alpha-molybdenum diboride (P6/mmm)
functional: r2SCAN
stiffness matrix element C<sub>11</sub>: 623 GPa
stiffness matrix element C<sub>12</sub>: 134 GPa
stiffness matrix element C<sub>13</sub>: 232 GPa
stiffness matrix element C<sub>33</sub>: 406 GPa
stiffness matrix element C<sub>44</sub>: 154 GPa

Hf3Au (Pm-3n)
functional: r2SCAN
stiffness matrix element C<sub>11</sub>: 260 GPa
stiffness matrix element C<sub>12</sub>: 73.8 GPa
stiffness matrix element C<sub>44</sub>: 52.9 GPa

cubic magnesium indium sulfide (Fd-3m)
functional: r2SCAN
stiffness matrix element C<sub>11</sub>: 92.6 GPa
stiffness matrix element C<sub>12</sub>: 62.3 GPa
stiffness matrix element C<sub>44</sub>: 41.0 GPa

cubic Cu<sub>6</sub>ScO<sub>8</sub> (Fm-3m)
functional: r2SCAN
stiffness matrix element C<sub>11</sub>: 204 GPa
stiffness matrix element C<sub>12</sub>: 126 GPa
stiffness matrix element C<sub>44</sub>: 45.6 GPa

Cu4Au3Al (Immm)
functional: r2SCAN
stiffness matrix element C<sub>44</sub>: 59.0 GPa
stiffness matrix element C<sub>55</sub>: 70.0 GPa
stiffness matrix element C<sub>66</sub>: 63.4 GPa

hexagonal Sc<sub>3</sub>Cu<sub>4</sub>Sn<sub>2</sub> (P-62m)
functional: r2SCAN
stiffness matrix element C<sub>11</sub>: 152 GPa
stiffness matrix element C<sub>12</sub>: 61.3 GPa
stiffness matrix element C<sub>13</sub>: 74.9 GPa
stiffness matrix element C<sub>33</sub>: 154 GPa
stiffness matrix element C<sub>44</sub>: 61.0 GPa

orthorhombic Fe<sub>4</sub>O<sub>3</sub>F<sub>5</sub> (Cmcm)
functional: r2SCAN+U
stiffness matrix element C<sub>11</sub>: 233 GPa
stiffness matrix element C<sub>12</sub>: 39.3 GPa
stiffness matrix element C<sub>13</sub>: 108 GPa
stiffness matrix element C<sub>22</sub>: 357 GPa
stiffness matrix element C<sub>23</sub>: 103 GPa
stiffness matrix element C<sub>33</sub>: 247 GPa

monoclinic CsAu(IO<sub>3</sub>)<sub>4</sub> (C2)
functional: r2SCAN
stiffness matrix element C<sub>44</sub>: 12.8 GPa
stiffness matrix element C<sub>55</sub>: 18.9 GPa
stiffness matrix element C<sub>66</sub>: 11.0 GPa
stiffness matrix element C<sub>15</sub>: 0.4 GPa
stiffness matrix element C<sub>25</sub>: -4.8 GPa
stiffness matrix element C<sub>35</sub>: 7.8 GPa

orthorhombic Ca<sub>3</sub>InSb<sub>2</sub>N (Immm)
functional: r2SCAN+rVV10
stiffness matrix element C<sub>44</sub>: 16.2 GPa
stiffness matrix element C<sub>55</sub>: 19.0 GPa
stiffness matrix element C<sub>66</sub>: 49.5 GPa

tetragonal CrMnNi<sub>6</sub> (P4/mmm)
functional: r2SCAN
stiffness matrix element C<sub>11</sub>: 281 GPa
stiffness matrix element C<sub>12</sub>: 154 GPa
stiffness matrix element C<sub>13</sub>: 151 GPa
stiffness matrix element C<sub>33</sub>: 279 GPa
stiffness matrix element C<sub>44</sub>: 144 GPa
stiffness matrix element C<sub>66</sub>: 149 GPa

triclinic Lu<sub>2</sub>Co(SO<sub>4</sub>)<sub>2</sub>(TeO<sub>3</sub>)<sub>2</sub> (P-1)
functional: r2SCAN+U
stiffness matrix element C<sub>44</sub>: 34.5 GPa
stiffness matrix element C<sub>55</sub>: 29.4 GPa
stiffness matrix element C<sub>66</sub>: 34.1 GPa
stiffness matrix element C<sub>14</sub>: -16.4 GPa
stiffness matrix element C<sub>15</sub>: -7.4 GPa
stiffness matrix element C<sub>16</sub>: 4.1 GPa

MnGeSe3 (P21/m)
functional: r2SCAN+rVV10
stiffness matrix element C<sub>44</sub>: 6.7 GPa
stiffness matrix element C<sub>55</sub>: 10.8 GPa
stiffness matrix element C<sub>66</sub>: 39.9 GPa
stiffness matrix element C<sub>15</sub>: 0.2 GPa
stiffness matrix element C<sub>25</sub>: 0.0 GPa
stiffness matrix element C<sub>35</sub>: 0.3 GPa

monoclinic BaPt<sub>2</sub>P<sub>3</sub> (P2<sub>1</sub>/c)
functional: r2SCAN
stiffness matrix element C<sub>44</sub>: 35.6 GPa
stiffness matrix element C<sub>55</sub>: 74.3 GPa
stiffness matrix element C<sub>66</sub>: 44.0 GPa
stiffness matrix element C<sub>15</sub>: 35.8 GPa
stiffness matrix element C<sub>25</sub>: 17.9 GPa
stiffness matrix element C<sub>35</sub>: 10.5 GPa

orthorhombic SrLaIn<sub>4</sub> (Imm2)
functional: r2SCAN
stiffness matrix element C<sub>11</sub>: 86.7 GPa
stiffness matrix element C<sub>12</sub>: 25.2 GPa
stiffness matrix element C<sub>13</sub>: 44.9 GPa
stiffness matrix element C<sub>22</sub>: 80.2 GPa
stiffness matrix element C<sub>23</sub>: 32.3 GPa
stiffness matrix element C<sub>33</sub>: 62.1 GPa

orthorhombic Ag<sub>4</sub>AuAl (Cmmm)
functional: r2SCAN
stiffness matrix element C<sub>44</sub>: 49.2 GPa
stiffness matrix element C<sub>55</sub>: 60.2 GPa
stiffness matrix element C<sub>66</sub>: 40.2 GPa

orthorhombic VMnGe (Pnma)
functional: r2SCAN
stiffness matrix element C<sub>44</sub>: 86.5 GPa
stiffness matrix element C<sub>55</sub>: 64.7 GPa
stiffness matrix element C<sub>66</sub>: 116 GPa

cubic cesium hexafluorocobaltate(IV) (Fm-3m)
functional: r2SCAN+U
stiffness matrix element C<sub>11</sub>: 28.1 GPa
stiffness matrix element C<sub>12</sub>: 14.9 GPa
stiffness matrix element C<sub>44</sub>: 7.7 GPa

orthorhombic Co<sub>3</sub>Ga<sub>2</sub>Ge (Cmmm)
functional: r2SCAN
stiffness matrix element C<sub>44</sub>: 93.4 GPa
stiffness matrix element C<sub>55</sub>: 93.8 GPa
stiffness matrix element C<sub>66</sub>: 61.0 GPa

rhombohedral Au<sub>5</sub>Sn<sub>4</sub>Sb (R-3m)
functional: r2SCAN
stiffness matrix element C<sub>11</sub>: 110 GPa
stiffness matrix element C<sub>12</sub>: 64.1 GPa
stiffness matrix element C<sub>13</sub>: 80.3 GPa
stiffness matrix element C<sub>33</sub>: 85.6 GPa
stiffness matrix element C<sub>44</sub>: 35.9 GPa
stiffness matrix element C<sub>14</sub>: 26.3 GPa

NbCrMnGa (F-43m)
functional: r2SCAN
stiffness matrix element C<sub>11</sub>: 277 GPa
stiffness matrix element C<sub>12</sub>: 125 GPa
stiffness matrix element C<sub>44</sub>: 121 GPa

tetragonal Ti<sub>2</sub>Ni<sub>2</sub>In (P4<sub>2</sub>/mnm)
functional: r2SCAN
stiffness matrix element C<sub>11</sub>: 239 GPa
stiffness matrix element C<sub>12</sub>: 107 GPa
stiffness matrix element C<sub>13</sub>: 111 GPa
stiffness matrix element C<sub>33</sub>: 218 GPa
stiffness matrix element C<sub>44</sub>: 60.3 GPa
stiffness matrix element C<sub>66</sub>: 77.4 GPa

rhombohedral Mg<sub>2</sub>TaMoO<sub>6</sub> (R3)
functional: r2SCAN+U
stiffness matrix element C<sub>11</sub>: 310 GPa
stiffness matrix element C<sub>12</sub>: 130 GPa
stiffness matrix element C<sub>13</sub>: 124 GPa
stiffness matrix element C<sub>33</sub>: 278 GPa
stiffness matrix element C<sub>44</sub>: 108 GPa
stiffness matrix element C<sub>14</sub>: -7.8 GPa

6H-ZnS (P63mc)
functional: r2SCAN
stiffness matrix element C<sub>11</sub>: 129 GPa
stiffness matrix element C<sub>12</sub>: 59.8 GPa
stiffness matrix element C<sub>13</sub>: 45.1 GPa
stiffness matrix element C<sub>33</sub>: 147 GPa
stiffness matrix element C<sub>44</sub>: 30.6 GPa

C26H24CoN2O12 (P-1)
functional: r2SCAN+rVV10
stiffness matrix element C<sub>45</sub>: -1.2 GPa
stiffness matrix element C<sub>46</sub>: -2.0 GPa
stiffness matrix element C<sub>56</sub>: -1.1 GPa